DFT results

Compound	Space group	System	Functional	Remark	Density of states within about 0.2 eV of the Fermi energy [states/eV per atom]	Spin polarization around the Fermi energy [%]
Mn2CoZn	F-43m	(110) surface, 4.0 Å film	AM05	doubtful	0.796	-57.73